According to GGA-PBE, neutral interstitial silicon (Si_i) in Ge5SiN8 in I-4 (28-atom host supercell) has a largest shift of a host atom of 1.138 Å.